First-principles data

According to rev-vdW-DF2//r²SCAN+rVV10, the reaction GaCl3(g) → GaCl2* + Cl* (dissociative adsorption) at the two atoms of one dimer (bare Si and bare Si) on otherwise Cl-saturated Si(001)(2×1) (2.36 nm² cell) (remark: r2SCAN+rVV10 missed its lab check on barriers; the saddle may be that of another motion) has an activation barrier (from the adsorbed state) of 0.43 eV, a transition-state energy (relative to the separated reactants) of -0.58 eV and a reverse barrier of 1.65 eV. According to rev-vdW-DF2//r²SCAN+rVV10, the reaction O-H* + HfCp2Me2 → O-Hf(C5H5)2Me* + CH4 (first ligand exchange) on SiO2(101) surface (α-cristobalite) bearing 4.9 OH/nm² as single silanols (1.63 nm² cell) (remark: r2SCAN+rVV10 missed its lab check on barriers) has an activation barrier (from the adsorbed state) of 0.35 eV, a transition-state energy (relative to the separated reactants) of -0.28 eV, a reverse barrier (from the adsorbed products) of 2.31 eV and an overall barrier (largest rise from any state to a later one, desorption included) of 0.35 eV.